Simulation summary

formula	symmetry	case	functional	result	measured
TaY3N4	Cmmm, orthorhombic	-	PBEsol	density 8.08 g/cm^3; formation energy with respect to competing phases 34 meV atom⁻¹; total DOS at the Fermi energy 0.22 per eV per atom	-
Pd6S	P-31c, trigonal	-	r2SCAN+rVV10	density 10.54 g/cm^3; formation energy with respect to competing phases 12 meV atom⁻¹; cohesive energy 4.40 eV per atom; total DOS at the Fermi energy 0.58 per eV per atom	-
Nb6Zr30C30F	Cm, monoclinic	spin-paired calculation	r2SCAN	density 6.65 g/cm^3; cohesive energy 7.49 eV per atom; total DOS at the Fermi energy 0.312 per eV per atom	-
Al9La3Li2	Immm, orthorhombic	-	r2SCAN	density 3.75 g/cm^3; formation energy with respect to competing phases 22 meV atom⁻¹; cohesive energy 3.78 eV per atom; total DOS at the Fermi energy 0.34 per eV per atom	-
SnGa2CdO6	R3, rhombohedral	-	r2SCAN	density 6.99 g/cm^3; formation energy with respect to competing phases 55 meV atom⁻¹; cohesive energy 4.48 eV per atom	-
ZnCu16Sr7O24	Cm, monoclinic	-	r2SCAN+U	density 5.52 g/cm^3; formation energy with respect to competing phases 51 meV atom⁻¹	-
ZnGeF6	R-3	-	r2SCAN	density 4.44 g/cm^3; formation energy with respect to competing phases -99 meV atom⁻¹; cohesive energy 3.98 eV per atom	-
Mn4NaN4	I4/m, tetragonal	-	r2SCAN	density 5.09 g/cm^3; cohesive energy 4.20 eV per atom; total DOS at the Fermi energy 0.339 per eV per atom	-
Ga24PtB7N32	P1, triclinic	-	r2SCAN	density 6.04 g/cm^3; formation energy with respect to competing phases 267 meV atom⁻¹; cohesive energy 4.75 eV per atom	-
Ir2La3B2N3	I4/mmm, tetragonal	-	PBEsol	density 9.72 g/cm^3; formation energy with respect to competing phases 2 meV atom⁻¹; total DOS at the Fermi energy 0.27 per eV per atom	-
Na12Co4TeO28C4P3	P1, triclinic	-	r2SCAN+U	density 3.29 g/cm^3; formation energy with respect to competing phases 37 meV atom⁻¹	-
SnBiO2Br	I4mm, tetragonal	-	r2SCAN+rVV10	density 7.36 g/cm^3; cohesive energy 3.98 eV per atom	-
Cd5Te4S	R3m	-	r2SCAN+rVV10	density 5.63 g/cm^3; formation energy with respect to competing phases 31 meV atom⁻¹; cohesive energy 2.51 eV per atom	-
Al28MgO42	P1, triclinic	spin-paired calculation	r2SCAN	density 3.91 g/cm^3; cohesive energy 6.25 eV per atom	-
Ti5YN4	C2/m, monoclinic	-	r2SCAN	density 5.14 g/cm^3; formation energy with respect to competing phases 180 meV atom⁻¹; cohesive energy 6.16 eV per atom; total DOS at the Fermi energy 0.42 per eV per atom	-
Nowotny–Juza CdLiP	-	-	r2SCAN	density 4.42 g/cm^3; formation energy with respect to competing phases -83 meV atom⁻¹; cohesive energy 2.58 eV per atom	-
CaAlBi	P4/nmm	-	r2SCAN+rVV10	density 5.58 g/cm^3; cohesive energy 3.11 eV per atom; total DOS at the Fermi energy 0.69 per eV per atom	-
NbTi3O	Pm-3m, cubic	-	r2SCAN	density 5.80 g/cm^3; formation energy with respect to competing phases 71 meV atom⁻¹; cohesive energy 5.82 eV per atom; total DOS at the Fermi energy 0.52 per eV per atom	-
Cu3Pd4	C2/m, monoclinic	-	r2SCAN	density 10.59 g/cm^3; formation energy with respect to competing phases 90 meV atom⁻¹; cohesive energy 4.03 eV per atom; total DOS at the Fermi energy 0.67 per eV per atom	-
Rb2NaCeF6	Fm-3m	-	r2SCAN+U	density 4.02 g/cm^3; formation energy with respect to competing phases 42 meV atom⁻¹	-
Pb7AuCu8Ho8	Fmm2, orthorhombic	-	r2SCAN	density 11.05 g/cm^3; formation energy with respect to competing phases 97 meV atom⁻¹; total DOS at the Fermi energy 0.39 per eV per atom	-
ZnYAsO	P4/nmm, tetragonal	-	r2SCAN+rVV10	density 6.00 g/cm^3; formation energy with respect to competing phases -39 meV atom⁻¹; cohesive energy 5.05 eV per atom	-
CoEr6Te2	Amm2, orthorhombic	-	PBEsol	density 9.98 g/cm^3; formation energy with respect to competing phases -15 meV atom⁻¹; total DOS at the Fermi energy 1.05 per eV per atom	-
Al3Pt5	Pbam, orthorhombic	-	r2SCAN	density 15.09 g/cm^3; formation energy with respect to competing phases -3 meV atom⁻¹; cohesive energy 5.86 eV per atom; total DOS at the Fermi energy 0.29 per eV per atom	density = 15.342 g/cm³ (X-ray)